bare monoclinic HfO2(-111), O atom (bonded to Mo) of intact adsorbed MoO2Cl2, coverage 0.76 per nm²
functional: r2SCAN+rVV10
d(O–Mo): 1.67 angstrom
Δz above the uppermost heavy atom of the adsorbate-free surface: 2.8 angstrom